tetragonal Ta3 Te2 [No. 139], (001) facet / r2SCAN+rVV10 / E_vac − EF: 3.77 eV
monoclinic Se6 Si1 Sn2 [No. 15] / AMSET without the carriers' screening of phonons (r2SCAN's bands fitted to HSE06's, with spin-orbit coupling) / ratio of POP to total scattering rate for holes in the pristine crystal at T = 600 K: 91 % / AMSET peak σS² along the most favorable axis divided by σS² along the least favorable axis at equal p-type doping and 600 K: 2.8 / p-type PF_max (AMSET, best axis, 600 K): 2.6 μW/(cm K²) / AMSET-predicted p-type electrical conductivity at a carrier density of 10¹⁹ cm⁻³ and T = 600 K: 2 S/cm / AMSET carrier mobility at a p-type doping level of 10¹⁹ cm⁻³ and T = 600 K: 1 cm² V⁻¹ s⁻¹
hcp Tm [P63/mmc], (20-21) surface / r2SCAN+rVV10 / E_vac − EF: 3.36 eV; vs experimental value: Tm (hcp, P63/mmc): work function 3.12 eV (thermionic)
cubic Mg3 Te4 Zn1 [No. 215] / the Wannier-Mott model (on r2SCAN's masses and permittivity) (remark: by the Wannier-Mott model) / theoretical Eb of the optical-gap exciton: 0.06 eV
hexagonal La2O2S / r2SCAN meta-GGA / static relative permittivity: 16.0
triclinic As1 Cu1 O4 Pb1 [No. 2] / HSEsol / net spin moment: 0.00 μ_B/atom
triclinic Cu2 S3 Se1 Si1 Zn1 [No. 1] / r2SCAN meta-GGA / modulus of elasticity in shear: 37 GPa / elastic modulus (E): 96 GPa
Ca(VO)2(PO4)2 [Fdd2] / r2SCAN+U / energy liberated by reaction with solid H2O: 0.05 eV per molecule
orthorhombic Ga1 P1 Sc2 [No. 63] / r2SCAN meta-GGA / density ρ: 4.07 g/cm³ / energy relative to the most stable decomposition products: 8 meV per atom / cohesive energy Ec: 4.75 eV per atom / density of states at the Fermi energy: 0.47 per eV per atom
Li2ZrN2 [P-3m1] / r2SCAN meta-GGA / principal component of the electric field gradient at the nitrogen nucleus: 0.45 10²¹ V/m² / asymmetry parameter of the electric field gradient at the nitrogen site: 0.00 / ¹⁴N nuclear quadrupole coupling constant: 0.221 MHz
trigonal Co3 Ge2 Mn1 [No. 164] / r2SCAN meta-GGA / largest atomic magnetic moment: 3.34 Bohr magnetons / magnetization: 1.03 T / magnitude of the spin polarisation of the Fermi-level density of states: 48 % / E(lowest non-FM order) − E(FM): 17 meV per magnetic atom
beta1-Cu3Al [Fm-3m] / linear response in r2SCAN / λe-ph: 0.30
triclinic Fe1 P4 Si4 [No. 1], temperature: 900, carriers: holes, doping: 19 / r2SCAN meta-GGA / AMSET peak σS² along the most favorable axis divided by σS² along the least favorable axis at equal p-type doping and 900 K: 1.5 / p-type zT_max at 900 K for an assumed κ_lat: 1.79 / deformation potential constant for holes: 1.5 eV / electronic dielectric constant supplied to AMSET: 14.7 / static relative permittivity supplied to AMSET: 18.0 / effective polar optical phonon energy: 48 meV
cubic Eu1 O4 Y2 [No. 227] / r2SCAN meta-GGA (remark: without scattering by spins) / κ_lat along the a axis at 300 K from the phonon Boltzmann equation in r2SCAN: 14.53 W/m-K / κL along b at 300 K (r2SCAN, phonon BTE): 14.53 W/m-K / c-axis phonon thermal conductivity κph at T = 300 K (Boltzmann transport equation, r²SCAN meta-GGA): 14.53 W/m-K / lattice contribution to the thermal conductivity at 300 K (directional average, single isotope per element, r2SCAN + BTE): 14.57 W/m-K / maximum directional lattice thermal conductivity at 300 K from the Boltzmann transport equation with r2SCAN: 14.53 W/m-K
orthorhombic In2 Sc1 [No. 65] / r2SCAN meta-GGA / volume: 22.6 A^3/atom
rhombohedral Cd1 Pb3 Se4 [No. 166], temperature: 600, bands: hse06, doping: 19 / Boltzmann transport at a constant relaxation time (r2SCAN's bands fitted to HSE06's, with spin-orbit coupling) / CRTA Seebeck coefficient α at nh = 10¹⁹ cm⁻³ and T = 600 K: 192 μV K⁻¹ / transport effective mass at a hole density of 10¹⁹ cm⁻³ and 600 K: 0.24 m0 / p-type complexity factor Nv*K* at 600 K and p = 10¹⁹ cm⁻³: 0.8 / peak thermoelectric power factor (PF) for holes at 600 K with a constant relaxation time of 10 fs: 5.4 μW/(cm K²) / doping-optimized p-type power factor along the most favorable axis at 600 K for a 10 fs scattering time: 19.5 μW/(cm K²) / p-type power factor anisotropy at 600 K (best-axis peak over worst-axis value at the same doping): 1.3